| Compound | Case | Functional | Remark | Result |
|---|---|---|---|---|
| adsorbed Co(CH2CCH2)(CO)3 on Co(0001) | - | rev-vdW-DF2 | - | minimum Co-Co bond length between adsorbate and surface 2.39 angstrom; d_min(C–Co), adsorbate C to surface Co 1.83 angstrom; d_min(O–Co), adsorbate O to surface Co 2.19 angstrom; longest Co-C bond length in the adsorbate 1.95 angstrom; length of the longest C-C bond within the adsorbed species 1.47 angstrom; longest Co-O bond length in the adsorbate 2.11 angstrom |
| Co(CH3C(O)CHC(CH2)O)(acac) adsorbed on Al/Co-terminated CoAl(110) | acac: acetylacetonate | rev-vdW-DF2 | the program warned about an electronic state | minimum Co-Co bond length between adsorbate and surface 2.52 angstrom; d_min(Co–Al), adsorbate Co to surface Al 2.82 angstrom; d_min(C–Co), adsorbate C to surface Co 2.06 angstrom; d_min(C–Al), adsorbate C to surface Al 2.45 angstrom; d_min(O–Al), adsorbate O to surface Al 1.88 angstrom; length of the longest C-C bond within the adsorbed species 1.51 angstrom |